Formula & Symmetry & Method & Result \\
\hline
Sc3NiGe2 & Pnma & r2SCAN meta-GGA & dNN(Ni–Ge) 2.39 angstrom; dNN(Sc–Ni) 2.62 angstrom; dNN(Sc–Ge) 2.78 angstrom \\
Na2Mg2O3 & P21/c & r2SCAN meta-GGA & dNN(Mg–O) 1.93 angstrom; dNN(Na–O) 2.33 angstrom \\
Rh6BSb2 & C2/m & r2SCAN meta-GGA & dNN(Rh–B) 2.06 angstrom; dNN(Rh–Sb) 2.59 angstrom \\
Pa2NpO6 & P-3m1 & r²SCAN+U & dNN(Pa–O) 2.19 angstrom; dNN(Np–O) 2.44 angstrom \\
Sc3MoAl8 & R3m & r2SCAN meta-GGA & shortest Al–Al distance 2.59 angstrom; dNN(Sc–Al) 3.00 angstrom; dNN(Mo–Al) 3.03 angstrom \\
Ba2Ag3Ga4Sn & P-4m2 & r2SCAN meta-GGA & dNN(Ag–Ga) 2.68 angstrom; dNN(Ga–Sn) 2.81 angstrom; dNN(Ba–Ga) 3.50 angstrom \\
TiCr5Ga2 & P-4m2 & r2SCAN meta-GGA & dNN(Ti–Cr) 2.41 angstrom; shortest Cr–Cr distance 2.44 angstrom; dNN(Cr–Ga) 2.68 angstrom \\
Na4Pm3SmS8 & R-3m & r2SCAN meta-GGA & dNN(Sm–S) 2.81 angstrom; dNN(Pm–S) 2.82 angstrom; dNN(Na–S) 2.94 angstrom \\
AgMn2S4 & P2/m & r2SCAN meta-GGA & dNN(Mn–S) 2.37 angstrom; dNN(Ag–S) 2.59 angstrom \\
ordered Hf0.5Zr0.5Ga & I-4m2 & r2SCAN meta-GGA & shortest Ga–Ga distance 2.52 angstrom; dNN(Hf–Ga) 2.77 angstrom; dNN(Zr–Ga) 2.80 angstrom \\
Na2PdCl6 & P21/c & r2SCAN meta-GGA & dNN(Pd–Cl) 2.33 angstrom; dNN(Na–Cl) 2.82 angstrom \\
RbYTe2O8 & C2/c & r2SCAN meta-GGA & dNN(Te–O) 1.84 angstrom; dNN(Y–O) 2.19 angstrom; dNN(Rb–O) 2.83 angstrom \\
LaCoIrP2 & I-4m2 & r2SCAN meta-GGA & dNN(Co–P) 2.29 angstrom; dNN(Ir–P) 2.29 angstrom; dNN(La–P) 3.17 angstrom \\
AgCuGeF6 & P-31c & r2SCAN meta-GGA & dNN(Ge–F) 1.81 angstrom; dNN(Cu–F) 2.23 angstrom; dNN(Ag–F) 2.47 angstrom \\
CaYRh2In4 & Amm2 & r2SCAN meta-GGA & dNN(Rh–In) 2.76 angstrom; dNN(Ca–Rh) 2.86 angstrom; dNN(Y–Rh) 2.88 angstrom \\
Tl5YCl8 & C2 & r²SCAN+rVV10 & dNN(Y–Cl) 2.64 angstrom; dNN(Tl–Cl) 2.95 angstrom \\
C7H13ClOPdS & P-1 & r²SCAN+rVV10 & dNN(H–C) 1.09 angstrom; dNN(C–O) 1.23 angstrom; dNN(C–S) 1.83 angstrom; dNN(Pd–C) 2.06 angstrom; dNN(Pd–Cl) 2.38 angstrom \\
HfPdAuIn & F-43m & r2SCAN meta-GGA & dNN(Hf–Au) 2.87 angstrom; dNN(Hf–Pd) 2.87 angstrom; dNN(Pd–In) 2.87 angstrom \\
C12H16Cl2CuN8 & C2/c & r²SCAN+rVV10 & dNN(N–H) 1.02 angstrom; dNN(C–H) 1.07 angstrom; dNN(C–N) 1.33 angstrom; dNN(Cu–N) 1.98 angstrom; dNN(H–Cl) 2.25 angstrom \\
Sr2YBiO6 & Pn-3 & r2SCAN meta-GGA & dNN(Bi–O) 2.09 angstrom; dNN(Y–O) 2.22 angstrom; dNN(Sr–O) 2.53 angstrom \\
Sc2MgSiC & P4/mmm & r2SCAN meta-GGA & dNN(Mg–C) 2.11 angstrom; dNN(Sc–C) 2.23 angstrom; dNN(Sc–Si) 3.07 angstrom \\
K2AuBr7 & I4/mmm & r²SCAN+rVV10 & dNN(Au–Br) 2.46 angstrom; shortest Br–Br distance 2.55 angstrom; dNN(K–Br) 3.95 angstrom \\
C4H3BrN2O & P21/c & r²SCAN+rVV10 & dNN(H–N) 1.05 angstrom; dNN(C–H) 1.09 angstrom; dNN(C–O) 1.23 angstrom; dNN(C–N) 1.32 angstrom; shortest C–C distance 1.37 angstrom; dNN(C–Br) 1.88 angstrom \\
K2PbZrS4 & P2/m & r²SCAN+rVV10 & dNN(Zr–S) 2.56 angstrom; dNN(Pb–S) 2.89 angstrom; dNN(K–S) 3.05 angstrom \\
IrCl4F6 & P21/c & r²SCAN+rVV10 & dNN(Ir–F) 1.85 angstrom; shortest Cl–Cl distance 1.98 angstrom \\
SrIn7 & Fm-3m & r2SCAN meta-GGA & shortest In–In distance 3.38 angstrom; dNN(Sr–In) 3.38 angstrom \\
Pd5Pt2Zn2 & Cc & r2SCAN meta-GGA & dNN(Pd–Pt) 2.70 angstrom; dNN(Pd–Zn) 2.70 angstrom; shortest Pt–Pt distance 2.70 angstrom; dNN(Pt–Zn) 2.71 angstrom; shortest Pd–Pd distance 2.72 angstrom \\
Ba5Dy8Zn4O21 & I4/m & r2SCAN meta-GGA & dNN(Zn–O) 1.97 angstrom; dNN(Dy–O) 2.28 angstrom; dNN(Ba–O) 2.65 angstrom \\
Y2RuAl3 & R-3m & r2SCAN meta-GGA & dNN(Ru–Al) 2.72 angstrom; dNN(Y–Al) 3.17 angstrom \\
LaRh5P2 & Immm & r2SCAN meta-GGA & dNN(Rh–P) 2.26 angstrom; dNN(La–Rh) 3.17 angstrom \\
TaNb2Ir & P42/mmc & r2SCAN meta-GGA & shortest Nb–Nb distance 2.56 angstrom; shortest Ta–Ta distance 2.59 angstrom; dNN(Nb–Ir) 2.87 angstrom \\
Sc5Al3 & P4/mmm & r2SCAN meta-GGA & dNN(Sc–Al) 2.97 angstrom \\